Simulation summary

With r²SCAN, we obtain for fcc Rh(111) with a single Si adatom per supercell (100 Å² surface cell) a mean Rh-Si bond length between added atoms and the substrate of 2.28 Å.